1. SrIn2(P2O7)2 in C2/c, No. 15: r2SCAN meta-GGA m_e* (DOS) 0.53 mₑ, CB effective density of states at room temperature 9.7e+18 cm⁻³, gap to the next-higher conduction band 1.10 eV, effective hole mass 6.9 mₑ, valence band DOS mass 8.5 mₑ, effective density of states at the valence band edge at room temperature 6.2e+20 cm⁻³